According to HSE06 ΔSCF on r2SCAN geometries, an Y_Sn center in rutile tin dioxide (charge -1, atom: Sn with 6 O at 2.02 to 2.08 Å, 3.2 Å from the defect) (remark: such values missed their lab check, which had only other elements) has a core-level Sn 3d binding-energy shift (relative to the perfect crystal) of -0.55 eV.